{"compound": "SiO2 on Si0.75Ge0.25(001) strained to Si", "system": "Si dangling bond (backed by two Si and one Ge, a centre of the Pb family) near the interface, 0.9 Å into the Si0.75Ge0.25 from interface 1, total charge +1, reaction: Si-H + H in a bond of the channel → bare Si + H2", "method": "r²SCAN + transition-state theory with a kT/h prefactor", "remark": "one path at one site in one model; a lower spin state wasn't relaxed; the same calculation in HSE06 missed its lab check", "log10 of the zero-point-corrected reverse rate per second (at 125 °C)": 3.4, "log10 of the zero-point-corrected reverse rate per second (at 400 °C)": 7.5}
{"compound": "an O vacancy near the interface of amorphous SiO2 on amorphous InGaZnO4 (model 2)", "system": "1.8 Å into the amorphous SiO2 from interface 1, total charge +1, reaction: among the atoms of Si-H-Si, a step that breaks In-O, In-O, Zn-O, O-Si and Si-H and forms In-O, In-O, Si-Si and O-H", "method": "HSE06 + transition-state theory with a kT/h prefactor", "remark": "one path at one site in one model; a more direct path may be much lower; more than one step, with one saddle converged; the products have a lower arrangement; not checked against measurements", "log10 of the zero-point-corrected reverse rate per second (at 125 °C)": -6.7, "log10 of the zero-point-corrected reverse rate per second (at 400 °C)": 1.5}
{"compound": "a Si dangling bond (backed by two N and one O) near the interface of Si4O5N2 on Si(001)", "system": "1.9 Å into the amorphous Si4O5N2 from interface 1, total charge 0, reaction: Si• + NH3 → Si-NH2 + H", "method": "HSE06 + transition-state theory with a kT/h prefactor", "remark": "one path at one site in one model; the bonds that change differ from those named; the released atom ends up bonded, not free; not checked against measurements", "log10 of the zero-point-corrected reverse rate per second (at 125 °C)": -1.4, "log10 of the zero-point-corrected reverse rate per second (at 400 °C)": 4.7}